Q: What does r2SCAN+rVV10 give for tetragonal LaRhSb2 (space group P4/nmm, no. 129)?
A: The Rh-projected spin moment magnitude from a calculation with spin-orbit coupling is 0.32 μB and the total spin moment M_spin with spin–orbit coupling (SOC) is 0.33 μB per formula unit.

Task: estimate the r2SCAN result for Mn3NiAs4 (space group P2/m).
Answer: net magnetization 1.21 Bohr magnetons per atom

Q: What does r2SCAN shifted to the HSE06 gap give for orthorhombic MgScGaO4 (space group Imma, no. 74)?
A: The static refractive index n(0) is 1.86, the ε∞ is 3.46, the refractive index at a wavelength of 589 nm is 1.89, the long-wavelength birefringence is 0.028, the refractive-index anisotropy at 589 nm is 0.030 and the Vd is 44.

Q: What does r2SCAN give for orthorhombic ZrBeCd (space group Cmcm, no. 63)?
A: The E_f is -0.19 eV per atom.

Q: What does r2SCAN+rVV10 give for triclinic C8H20AgBiI5N (space group P-1, no. 2)?
A: The valence-band separation Ev1 − Ev2 is 0.02 eV.

Q: What does r2SCAN give for Er2Au2In (space group P4/mbm)?
A: The unscreened Drude plasma frequency ħω_p is 4.17 eV, the lowest bare plasma energy over all polarisations is 3.14 eV, the plasmonic figure of merit −ε′/ε″ at 633 nm is 0.61, the solar absorptance at zero transmittance is 37 %, the visible light transmittance of a 10 nm film is 37 % and the ⟨ε2^inter⟩ (800–2500 nm) is 40.

Task: estimate the r2SCAN+rVV10 shifted to the HSE06 gap result for C8H24As6BiN2RbS12 (space group R-3).
Answer: direct optical absorption onset E_onset at 1 μm⁻¹ 3.04 eV, calculated onset–gap separation (E_onset − E_gap) 0.26 eV, direct optical absorption onset E_onset at 10 μm⁻¹ 3.50 eV, α_dir(589 nm) 0.00 per μm and photovoltaic efficiency limit of a 0.5 μm film from direct optical transitions 3.6 %

Task: estimate the r2SCAN+U shifted to the HSE06 gap result for Ag2CuCoF6 (space group P21/c).
Answer: static refractive index n(0) 1.67, ε∞ 2.78, refractive index at a wavelength of 589 nm 1.70, long-wavelength birefringence 0.041, refractive-index anisotropy at 589 nm 0.046 and Vd 31

Q: What does r2SCAN give for tetragonal TaVMn2Fe2Ge2 (space group P-4m2, no. 115)?
A: The Ta-projected spin moment magnitude from a calculation with spin-orbit coupling is 0.46 μB, the V-projected spin moment magnitude from a calculation with spin-orbit coupling is 1.70 μB, the Mn-projected spin moment magnitude from a calculation with spin-orbit coupling is 3.13 μB, the Fe-projected spin moment magnitude from a calculation with spin-orbit coupling is 2.54 μB and the total spin moment M_spin with spin–orbit coupling (SOC) is 8.37 μB per formula unit.

Q: What does r2SCAN give for orthorhombic Sc6CoRh5 (space group Cmmm, no. 65)?
A: The average volume of scandium atoms by Bader partitioning is 10.2 Å^3, the average volume of cobalt atoms by Bader partitioning is 19.0 Å^3 and the average volume of rhodium atoms by Bader partitioning is 23.3 Å^3.

Q: What does r2SCAN give for cubic CuFe2Se4 (space group Fd-3m, no. 227)?
A: The average volume of copper atoms by Bader partitioning is 14.8 Å^3, the average volume of iron atoms by Bader partitioning is 10.8 Å^3 and the average volume of selenium atoms by Bader partitioning is 25.2 Å^3.

Q: What does r2SCAN+U give for quadruple perovskite Cu3CdFe4O12?
A: The interband contribution to ε2 at 0.5 eV is 14, the interband contribution to ε2 at 0.75 eV is 8.0, the interband contribution to ε2 at 1 eV is 8.7, the interband contribution to ε2 at 1.25 eV is 11, the interband contribution to ε2 at 1.5 eV is 7.9 and the interband contribution to ε2 at 2 eV is 6.1.

Q: What does r2SCAN give for rhombohedral Mg4Ag (space group R-3m, no. 166)?
A: The electronic DOS at the Fermi energy is 0.39 per eV per atom.

Q: What does r2SCAN give for orthorhombic AcPuO5 (space group Immm, no. 71)?
A: The V/N is 17.9 Å³/atom.

Q: What does r2SCAN give for trigonal K3AmSb2O6 (space group P-3m1, no. 164)?
A: The distance to the convex hull is 0.0 meV/atom, the cohesive energy is 4.27 eV per atom, the volumetric mass density is 4.96 g/cm3 and the SOC-corrected formation energy is -2.029 eV per atom.

Q: What does r2SCAN give for hexagonal LaNiCu (space group P-6m2, no. 187)?
A: The E_f is -0.22 eV per atom.